Compound; Theory; Remark; Activation barrier from reactants adsorbed at infinite separation [eV]
the reaction CHC(CF3)O* + O* → CC(CF3)O* + OH* on Ru(0001); rev-vdW-DF2; this method missed its lab check; 1.58
reaction of adsorbed Ir(CO)3 with adsorbed AlH3Cl to form adsorbed IrH(CO)3 and AlH2Cl on Ir(111); rev-vdW-DF2; "this method missed its lab check; a bond is so stretched that an adsorbate may be little more than its pieces; an earlier saddle may be higher"; 0.36
reaction MoO(OH)* + H* → MoO* + H2O* on the Mo(321) surface; r2SCAN+rVV10//rev-vdW-DF2; "the same calculation in rev-vdW-DF2 missed its lab check; only an estimate, as no saddle converged"; 1.45
reaction CHCHCHCHC* + O* → CHCCHCHC* + OH* on the W(110) surface; optB88-vdW//rev-vdW-DF2; the same calculation in rev-vdW-DF2 missed its lab check; 1.61